Simulation summary

When an O vacancy with 2 neighboring O replaced by 2 N, near the a-SiO<sub>2</sub>/a-InGaZnO<sub>4</sub> interface (0.3 Å deep in a-SiO<sub>2</sub>, measured from interface 1) is calculated with r2SCAN (remark: one site in one model; a metastable level in HSE06; involves a charge at which two N have bonded as N2 or its anion; the defect moves or rebonds away from this site; includes a wider rearrangement of the stack; an unsure charge correction; the same calculation in HSE06 missed its lab check), the (+4/+3) charge transition level above the VBM of amorphous InGaZnO<sub>4</sub> is 1.38 eV.